We ran rev-vdW-DF2//r²SCAN+rVV10 on the reaction La(NH3)* + NH3(g) → La(NH3)2* at a top La atom (originally bonded to 9 F) on LaF3(0001) (1.33 nm² cell) (remark: not checked against measurements; a state may be metastable) and found that its reaction energy of the ligand's uptake is -0.06 eV.

We ran HSE06-D3(BJ)//r²SCAN+rVV10 on the reaction Ni* + Cl* + CH3SH(g) → Ni(SCH3)* + HCl(g) at a top Ni atom (originally bonded to 5 Cl) on NiCl2(10-14) (1.44 nm² cell) (remark: not checked against measurements) and found that its reaction energy of the ligand's uptake is 0.00 eV.

We ran HSE06-D3(BJ)//r²SCAN+rVV10 on the reaction Al(dmae)* + Hdmae(g) → Al(dmae)2* + H* (on O) (dmae = 2-dimethylaminoethoxide) at a top Al atom (originally bonded to 3 O) on bare α-Al2O3(0001) (1.37 nm² cell) (remark: not checked against measurements; crowded by its periodic images) and found that its reaction energy of the ligand's uptake is -3.41 eV.

When the reaction Zn* + Cl* + CH3OH(g) → Zn(OCH3)* + HCl(g) at a top Zn atom (originally bonded to 4 Cl) on (100) surface of δ-ZnCl2 (A = 1.82 nm² per surface cell) is calculated with r²SCAN+rVV10 (remark: not checked against measurements), the reaction energy of the ligand's uptake is 0.57 eV.

We ran rev-vdW-DF2//r²SCAN+rVV10 on the reaction Ga(CH3COO)* + F* + CH3COOH(g) → Ga(CH3COO)2* + HF(g) at a top Ga atom (originally bonded to 3 F and 2 O) on fluorinated β-phase Ga2O3(010) with 11.6 F per square nanometre (A = 1.37 nm² per surface cell) (remark: not checked against measurements; a state may be metastable; the surface is metastable, as it has a lower form) and found that its reaction energy of the ligand's uptake is -0.56 eV.

We ran r²SCAN+rVV10 on the reaction Hf* + F* + Zn(C2H5)2(g) → Hf(C2H5)* + ZnF(C2H5)(g) at a top Hf atom (originally bonded to already come out onto the surface, 6.3 Å from its site, and has 6 F) on m-HfO2(-111) fluorinated to 18.3 F per nm² (surface: rebuilt, cell area: 1.31 nm²) (remark: not checked against measurements; the surface has many rebuilt forms, and lower ones may exist; the surface is metastable, as it has a lower form) and found that its reaction energy of the ligand's uptake is 1.09 eV.

We ran rev-vdW-DF2//r²SCAN+rVV10 on the reaction Co* + Cl* + CH3OH(g) → Co(OCH3)* + HCl(g) at a top Co atom (originally bonded to 5 Cl) on CoCl2(10-14) (1.49 nm² cell) (remark: not checked against measurements) and found that its reaction energy of the ligand's uptake is 0.45 eV.

We ran rev-vdW-DF2//r²SCAN+rVV10 on the reaction Zr(OCH3)* + F* + CH3OH(g) → Zr(OCH3)2* + HF(g) at a top Zr atom (originally bonded to 6 F) on β-ZrF4(-111) surface (A = 1.80 nm² per surface cell) (remark: not checked against measurements) and found that its reaction energy of the ligand's uptake is 0.30 eV.

We ran r²SCAN+rVV10 on the reaction ZrBr* + F* + HBr(g) → ZrBr2* + HF(g) at a top Zr atom (originally bonded to already come out onto the surface, 6.4 Å from its site, and has 6 F) on m-ZrO2(-111) fluorinated to 18.0 F per nm² (surface: rebuilt, cell area: 1.33 nm²) (remark: not checked against measurements; a state may be metastable; the surface has many rebuilt forms, and lower ones may exist; the surface is metastable, as it has a lower form) and found that its reaction energy of the ligand's uptake is 0.23 eV.

When the reaction Sc(acac)2* + Hacac(g) → Sc(acac)3* + H* (on O) at a top Sc atom (originally bonded to 5 O) on clean Sc2O3(111) slab with the bixbyite structure (A = 1.67 nm² per surface cell) is calculated with ωB97M-V//r²SCAN+rVV10 (remark: not checked against measurements; a state may be metastable; the last uptake includes an O atom's return to its site), the reaction energy of the ligand's uptake is -0.95 eV.

We ran RPBE//r²SCAN+rVV10 on the reaction MgBr* + Cl* + HBr(g) → MgBr2* + HCl(g) at a top Mg atom (originally bonded to 5 Cl) on MgCl2(10-14) surface (A = 1.56 nm² per surface cell) (remark: not checked against measurements) and found that its reaction energy of the ligand's uptake is 0.06 eV.

When the reaction Zr(acac)* + F* + Sn(acac)2(g) → Zr(acac)2* + SnF(acac)(g) at the added Zr atom (originally bonded to 6 F) on β-ZrF4(100) + 1 ZrF4 unit (A = 1.54 nm² per surface cell) is calculated with ωB97M-V//r²SCAN+rVV10 (remark: not checked against measurements), the reaction energy of the ligand's uptake is -0.77 eV.

We ran rev-vdW-DF2//r²SCAN+rVV10 on the reaction AlI* + F* + HI(g) → AlI2* + HF(g) at a top Al atom (originally bonded to 5 F) on α-AlF3(01-12), 5c site (A = 1.92 nm² per surface cell) (remark: not checked against measurements; a state may be metastable) and found that its reaction energy of the ligand's uptake is 1.24 eV.

We ran HSE06-D3(BJ)//r²SCAN+rVV10 on the reaction La* + Cl* + CH4(g) → La(CH3)* + HCl(g) at a top La atom (originally bonded to 8 Cl) on LaCl3(10-10) surface (A = 1.96 nm² per surface cell) (remark: not checked against measurements) and found that its reaction energy of the ligand's uptake is 2.95 eV.

When the reaction Zr* + NH3(g) → Zr(NH3)* at a top Zr atom (originally bonded to already come out onto the surface, 6.4 Å from its site, and has 6 F) on m-ZrO2(-111) fluorinated to 18.0 F per nm² (surface: rebuilt, cell area: 1.33 nm²) is calculated with rev-vdW-DF2//r²SCAN+rVV10 (remark: not checked against measurements; includes a rearrangement of the surface; the surface has many rebuilt forms, and lower ones may exist; the surface is metastable, as it has a lower form), the reaction energy of the ligand's uptake is -1.05 eV.

We ran RPBE//r²SCAN+rVV10 on the reaction Mg* + CH3COOH(g) → Mg(CH3COO)* + H* (on O) at a top Mg atom (originally bonded to 5 O) on pristine MgO(100) surface (A = 1.41 nm² per surface cell) (remark: not checked against measurements) and found that its reaction energy of the ligand's uptake is -0.70 eV.

We ran r²SCAN+rVV10 on the reaction Y(hfac)2* + Hhfac(g) → Y(hfac)3* + H* (on O) at a top Y atom (originally bonded to 5 O) on bare bixbyite Y2O3(111) (1.94 nm² cell) (remark: not checked against measurements; a state may be metastable) and found that its reaction energy of the ligand's uptake is -2.69 eV.

We ran ωB97M-V//r²SCAN+rVV10 on the reaction Si* + F* + HBr(g) → SiBr* + HF(g) at a top Si atom (originally bonded to 3 O and 1 F) on amorphous SiO2 with 4.1×10¹⁴ F atoms/cm² (A = 1.45 nm² per surface cell) (remark: not checked against measurements; one patch of a glass that a learned potential made) and found that its reaction energy of the ligand's uptake is 0.62 eV.

We ran rev-vdW-DF2//r²SCAN+rVV10 on the reaction Al(CH3)* + F* + Al(CH3)3(g) → Al(CH3)2* + AlF(CH3)2(g) at a top Al atom (originally bonded to 4 F and 2 O) on glassy AlOF (surface: rebuilt, cell area: 1.39 nm²) (remark: not checked against measurements; a state may be metastable; one site of one small amorphous model) and found that its reaction energy of the ligand's uptake is 0.77 eV.

When the reaction InCl* + F* + HCl(g) → InCl2* + HF(g) at a top In atom (originally bonded to 3 O and 3 F) on fluorinated (111) facet of bixbyite In2O3 carrying 3.4 F per square nanometre (A = 1.78 nm² per surface cell) is calculated with HSE06-D3(BJ)//r²SCAN+rVV10 (remark: not checked against measurements; a state may be metastable), the reaction energy of the ligand's uptake is -0.52 eV.

When the reaction Ga(acac)2* + F* + Hacac(g) → Ga(acac)3* + HF(g) at a top Ga atom (originally bonded to 5 F) on fivefold site of GaF3(01-12) (A = 2.01 nm² per surface cell) is calculated with ωB97M-V//r²SCAN+rVV10 (remark: not checked against measurements; a state may be metastable), the reaction energy of the ligand's uptake is 0.98 eV.

When the reaction Sn(HCOO)3* + HCOOH(g) → Sn(HCOO)4* + H* (on O) at a top Sn atom (originally bonded to 5 O) on bare rutile SnO2(110) (1.29 nm² cell) is calculated with HSE06-D3(BJ)//r²SCAN+rVV10 (remark: not checked against measurements; a state may be metastable; sensitive to the slab's thickness; the last uptake includes an O atom's return to its site), the reaction energy of the ligand's uptake is 0.03 eV.

When the reaction HfBr* + F* + SiBr4(g) → HfBr2* + SiFBr3(g) at a top Hf atom (originally bonded to 6 F) on glassy HfF4 (A = 1.39 nm² per surface cell) is calculated with rev-vdW-DF2//r²SCAN+rVV10 (remark: not checked against measurements; one site of one small amorphous model), the reaction energy of the ligand's uptake is -0.18 eV.

When the reaction Ni* + F* + Al(CH3)3(g) → Ni(CH3)* + AlF(CH3)2(g) at a top Ni atom (originally bonded to 5 F) on NiF2(110) surface (A = 1.20 nm² per surface cell) is calculated with rev-vdW-DF2//r²SCAN+rVV10 (remark: not checked against measurements), the reaction energy of the ligand's uptake is -0.27 eV.